{"compound": "HgZn3Te4", "space_group": "Pmn21", "method": "r²SCAN+rVV10", "average phonon frequency of the Hg atoms [1/cm]": 62, "average phonon frequency of the Zn atoms [1/cm]": 138, "average phonon frequency of the Te atoms [1/cm]": 115}
{"compound": "Pb2(SeO4)F2", "space_group": "C2/c, #15", "method": "DFT-r2SCAN", "average phonon frequency of the Pb atoms [1/cm]": 72, "average phonon frequency of the Se atoms [1/cm]": 328, "average phonon frequency of the O atoms [1/cm]": 419, "average phonon frequency of the F atoms [1/cm]": 200}
{"compound": "Ba4As2S", "space_group": "I-42d", "method": "r²SCAN+rVV10", "average phonon frequency of the Ba atoms [1/cm]": 81, "average phonon frequency of the As atoms [1/cm]": 119, "average phonon frequency of the S atoms [1/cm]": 151}
{"compound": "tetragonal Ba2YCu3O6", "method": "DFT-r2SCAN", "average phonon frequency of the Ba atoms [1/cm]": 101, "average phonon frequency of the Y atoms [1/cm]": 171, "average phonon frequency of the Cu atoms [1/cm]": 204, "average phonon frequency of the O atoms [1/cm]": 365}
{"compound": "Fe2SiO4 olivine", "method": "r²SCAN+U", "average phonon frequency of the Fe atoms [1/cm]": 198, "average phonon frequency of the Si atoms [1/cm]": 576, "average phonon frequency of the O atoms [1/cm]": 473}
{"compound": "CdO", "space_group": "P63mc, #186", "measured": "CdO (NaCl structure, Fm-3m): Debye temperature 255 K (diffraction, neutral-atom scattering factors, X-ray Debye-Waller factors)", "method": "DFT-r2SCAN", "average phonon frequency ⟨ω⟩ [1/cm]": 254, "Debye temperature ΘD based on the mean phonon frequency ⟨ω⟩ [K]": 488, "width of the widest forbidden frequency range between phonon bands [1/cm]": 147, "zero-point energy [meV atom⁻¹]": 47.3, "specific heat at constant volume at 298 K [J/g·K]": 0.331}
{"compound": "MgFe6Ge6", "space_group": "P6/mmm", "method": "DFT-r2SCAN", "average phonon frequency of the Mg atoms [1/cm]": 193, "average phonon frequency of the Fe atoms [1/cm]": 213, "average phonon frequency of the Ge atoms [1/cm]": 165}
{"compound": "AgGaGeSe4", "space_group": "I-4, #82", "method": "r²SCAN+rVV10", "average phonon frequency of the Ag atoms [1/cm]": 80, "average phonon frequency of the Ga atoms [1/cm]": 171, "average phonon frequency of the Ge atoms [1/cm]": 201, "average phonon frequency of the Se atoms [1/cm]": 150}